Ga2AlAs3 (P3m1), +1.5% isotropic strain within the (0001) plane by r²SCAN+rVV10 → average volume per atom 23.1 Å3/atom
příbramite (copper antimony diselenide) (Pnma), -1.2% isotropic strain within the (010) plane by PBE → E(ε) − E(0) 1.714 meV/atom, average in-plane stress (σ_xx + σ_yy)/2 (tensile > 0) -0.899 GPa